GaS (gallium monosulfide), freestanding sheet by optB88-vdW => calculated electronic band gap 2.36 eV
ordered Mo₀.₅W₀.₅Re₃ (space group #187), (2,2) superlattice by DFT-PBEsol => calculated electronic band gap 0.00 eV